Simulation summary

r2SCAN+U run on Rb2VF6 (space group Immm, no. 71) finished: site-resolved magnetic moment (V) = 0.78 μ_B
DFT (r2SCAN) run on SrSbF7 (space group P-1, no. 2) finished: energy separation between the two highest valence bands = 0.03 eV
DFT (r2SCAN) run on ScPtGa2 (space group Cmcm, no. 63) finished: plasma frequency ωp = 4.25 eV, vF,rms = 5.79 ×10⁵ m/s, λ × ρ0 = 16.6 ×10⁻¹⁶ Ω m², minimum plasma frequency = 3.66 eV, plasma frequency along the direction where it is highest = 4.99 eV, resistivity–mean free path product along the best axis = 11.9 ×10⁻¹⁶ Ω m²
DFT (r2SCAN) run on La8Mg2Zn (space group C2/m, no. 12) finished: mean Bader atomic volume of lanthanum = 34.1 Å3, mean Bader atomic volume of magnesium = 30.2 Å3, mean Bader atomic volume of zinc = 34.7 Å3
DFT (r2SCAN) run on BaNiIr2 (space group R-3m), 193Ir Mössbauer spectrum finished: Ir IS vs. Ir metal = 1.93 mm/s
r2SCAN+rVV10 run on LaY2ScBi4 (space group P2/m, no. 10) finished: EFG Vzz (La) = 0.75 ×10²¹ V/m², La-site field-gradient asymmetry parameter = 0.76, modulus of the lanthanum nuclear quadrupole coupling e²Qq/h = 3.74 MHz, max. NQR freq. (La) = 0.751 MHz, EFG Vzz (Sc) = -0.22 ×10²¹ V/m², Sc-site field-gradient asymmetry parameter = 0.38
DFT (r2SCAN) run on YCuTeS (space group R-3m, no. 166) finished: electron mass m* in the basal (ab) plane = 0.65 m_e, electron effective mass me* along the c direction = 0.83 m_e
DFT (r2SCAN) run on Mg4Pd2Sn5 (space group P2/m, no. 10) finished: mean Bader effective charge QB of Mg = 1.57 e, mean Bader effective charge QB of Pd = -1.66 e, mean Bader effective charge QB of Sn = -0.59 e
DFT (r2SCAN) run on Pt2Zn (space group C2/m, no. 12) finished: ρλ figure of merit along the worst transport axis = 14.6 ×10⁻¹⁶ Ω m²
DFT (r2SCAN) run on NiPdSi2 (space group P2_1/m, no. 11) finished: mean atomic volume = 13 Å³ per atom
hybrid DFT (HSE06) run on C28H36O2S4Si2 (space group P-1, no. 2) finished: calculated electronic band gap = 0.7 eV
r2SCAN+rVV10 run on K2SnBr6 (potassium hexabromostannate) (space group P4/mnc, no. 128) finished: mean Bader effective charge QB of K = 0.88 e, mean Bader effective charge QB of Sn = 1.79 e, mean Bader effective charge QB of Br = -0.59 e
DFT (r2SCAN) run on Pb2CdOsO6 (space group P2_1/c, no. 14) finished: mean Bader atomic volume of lead = 19.4 Å3, mean Bader atomic volume of cadmium = 13.8 Å3, mean Bader atomic volume of osmium = 10.1 Å3, mean Bader atomic volume of oxygen = 12.4 Å3
DFT (r2SCAN) run on Ba5Sr (space group Cm, no. 8) finished: magnetic moment = 0.0 μB/atom
DFT (r2SCAN) run on Pd7InAs2 (space group I4/mmm) finished: elastic stiffness constant C11 = 200 GPa, elastic stiffness constant C12 = 130 GPa, elastic stiffness constant C13 = 135 GPa, elastic stiffness constant C33 = 185 GPa, elastic stiffness constant C44 = 54.4 GPa, elastic stiffness constant C66 = 45.3 GPa
hybrid DFT (HSE06) run on (NH4)2S (space group Fm-3m, no. 225) finished: calculated lowest direct bandgap = 5.01 eV, calculated Eg^SOC = 4.51 eV
r2SCAN+U run on RbV2(PO4)3 (space group C2, no. 5) finished: Js = 0.10 T
DFT (r2SCAN) run on CuZn2Al (space group Pmmn, no. 59) finished: smallest zinc–zinc separation d_min = 2.59 Å, shortest Cu–Al distance = 2.60 Å
DFT (r2SCAN) run on GeB4O7 (space group Pmn2_1, no. 31) finished: heat of formation = -2.3 eV/atom
DFT (r2SCAN) run on LiNdGe (space group P-62m) finished: L* (CIELAB colour) = 77, color coordinate a* = -3, b* (CIELAB color) = 2, C*ab = 3
DFT (r2SCAN) run on Sc6As2TeSe3 (space group C2/m) finished: modulus of elasticity in shear = 50.6 GPa, Young modulus = 126 GPa, Poisson's ratio (μ) = 0.24, ρ = 5.08 g cm⁻³, bulk modulus = 81.0 GPa, A^U = 0.55
DFT (r2SCAN) run on CuRuF5 (space group Imm2, no. 44) finished: mean Bader atomic volume of copper = 11.6 Å3, mean Bader atomic volume of ruthenium = 11.4 Å3, mean Bader atomic volume of fluorine = 14.6 Å3
GW (G₀W₀@HSE06) run on HgCdSe2 (space group P3m1) finished: calculated electronic band gap = 0.8 eV
DFT (r2SCAN) run on La2Al3Sn (space group Pmm2, no. 25) finished: mean atomic volume = 26 Å³ per atom